CCSD(T)//ωB97X-D3(BJ) predicts that the gas-phase proton-transfer reaction Al(CH3O)(CH3)Cl + CH3OH → Al(CH3O)2Cl + CH4 (remark: the same calculation in ωB97M-V missed its lab check on activation energies) has a ΔH‡ (298 K, singlet path, vs. separated reactants) of -10.5 kJ mol⁻¹.
HSE06 hybrid DFT predicts that Ir_Li in ferroelectric lithium niobate [R3c, rhombohedral] (Δμi = 0 for all elements, relative to the elemental phases) (remark: a hybrid suits this metal reservoir poorly; not checked against measurements) has a ΔEf(q = -2) with the Fermi energy at the VBM of 14.82 eV and a ΔEf(q = -4) with the Fermi energy at the VBM of 24.26 eV.
HSE06-D3(BJ)//r2SCAN+rVV10 gives the etch step (*GeH)(*Si)2Si(OH) + HF(g) + H2O(g) → (*GeH)(*Si)SiF(OH) + *SiH + H2O(g) (HF breaking the Si-Si back bond, with H2O as the proton's relay) on Si0.5Ge0.5(100), with OH on each dimer's Si and H on its Ge, on alternate sides of the row (at the Si that starts bonded to O at 1.66, Si at 2.35, Si at 2.36 and Ge at 2.47 Å, whose 2.35 Å bond breaks, 1.22 nm² cell) (remark: its k-points omit Γ, so the gap may be too wide; one random arrangement of the alloy; other bonds change too) a theoretical electronic band gap of the thin slab model at the end of the step, including surface states, with any evolved gas removed of 2.05 eV, a highest occupied energy level of the slab relative to vacuum after the reaction step and removal of any gaseous product of -5.12 eV and a lowest unoccupied eigenvalue of the reacted slab, referenced to the vacuum level, with no gas-phase products present of -3.07 eV.
HSE06-D3//r2SCAN+rVV10 predicts that CO/α-cristobalite SiO2(101) with 4.9 NH2 nm⁻² (coverage 0.61 per nm², reacted: CH2NO (with NH2 from the surface, on Si)) (remark: not checked against measurements; the surface is metastable, as it has a lower form; other products may be lower) has a reactive adsorption energy relative to the gas-phase molecule (negative = exothermic) of -0.61 eV.
ωB97M-V/SMD//B3LYP-D4 predicts that TS3 (SiF3-OSiH3 + H3PO4, Si–O cleavage path, SiO2 cluster model, aq.) (4 further explicit waters, etchant at 1 mol/L, associative path; at this point: H transfer) has a Wiberg bond index (WBI) for the Si-O bond to the departing group of 0.46, a charge of the central Si in Knizia's intrinsic atomic orbital scheme of 1.95 e and a leaving-oxygen IAO charge of -0.90 e.
HSE06 (partly with r2SCAN force constants) + T-matrix and Boltzmann transport gives Ru_i in Si (silicon) (charge-neutral, N↑ − N↓ = 2) (remark: the same calculation in r2SCAN missed its lab check; leaves out scattering by the defect's spin or reorientation; rough, as it's largely extrapolated to long waves; from a small supercell, whose images affect the defect strongly) a lattice thermal conductivity κL (300 K, 1e21 defects/cm³) of 24.7 W/(m K).
DD-PBE0 on HSE06 geometries predicts that Ir on Ga's site in β-Ga2O3 [C2/m] (charge +2, spin 1, on the Ga site with 6 O at a mean 2.00 Å, about Cs symmetry, nucleus: O with 1 Ir at 1.93 Å and 3 Ga at 1.94 to 2.22 Å, 1.93 Å from the atom with the most spin) has an isotropic hyperfine parameter a for ¹⁷O of -3.42 MHz, a uniaxial hyperfine constant b of the oxygen-17 nucleus (A∥ = a + 2b) of 5.05 MHz, a CQ(¹⁷O) of -4.10 MHz and a spin density integrated over the atom's Voronoi cell of 0.102 electrons.
HSE06 on r2SCAN geometries gives an extra Rh atom in amorphous TiSi2O6 (charge +1, Fermi level at mid-gap, mean over cells' lowest sites) (remark: not checked against measurements; a learned potential made the glass; the glass settled further in some cells) a solution energy with a gas-phase Rh atom as reference of -3.12 eV.
r2SCAN ΔSCF predicts that an O atom (neighbours Ga at 1.86 Å (which has 4 O), Ga at 1.89 Å (5 O), In at 2.13 Å (4 O); 3.47 Å from the defect) at interstitial H (charge -1; as H on metal; nearest metals Ga at 1.6 Å, In at 1.9 Å, Ga at 2.9 Å, Ga at 3.3 Å and In at 3.6 Å) in amorphous In-Ga oxide (In:Ga = 1:2) (remark: not checked against measurements; a learned potential made the glass; usually not the lowest form at this charge; without the cell's charged background, about 0.2 eV higher per unit of positive charge) has an O 1s chemical shift in binding energy, referenced to the average of all O sites in the defect-free film of 0.32 eV.
r2SCAN+rVV10 with HSE06 band edges predicts that P_i in ordered AlSb0.75As0.25 [P-43m, cubic] (alloy with ordered site occupancies) (remark: a lower state may be missing) has a zero-phonon energy for electron capture at a centre of charge +1 of 0.77 eV and a relaxation energy E_rel (electron capture, initial charge +1) of 0.79 eV.
r2SCAN on HSE06 geometries gives Mn_Hf in ordered Hf0.5Zr0.5O2 [Pc, monoclinic] (polar orthorhombic phase, Hf and Zr in alternate (001) planes, charge 0, spin 3/2, about C1 symmetry, nucleus: O with 1 Mn at 1.90 Å, 1 Hf at 2.07 Å and 1 Zr at 2.21 Å, 1.9 Å from the atom with the most spin) a CQ(¹⁷O) of -4.71 MHz and a spin density integrated over the atom's Voronoi cell of 0.001 electrons.
r2SCAN+rVV10 gives the reaction Si-O + CH3OH → Si-OCH3 + H-O of one molecule with one Si-O bond in amorphous phase of HfSiO4 (transition state for attack on a representative 1.62 Å Si–O bond, attacked Si coordinated by 4 O, leaving O by 2 Si at 133° to that bond) (remark: a learned potential made the glass) a net Bader charge of the silicon atom under attack of 3.24 e, a Bader charge on the leaving O atom of -1.52 e, a Bader charge q of the O from the incoming molecule of -1.34 e and an atoms-in-molecules (AIM) net charge of the transferred hydrogen of 0.64 e.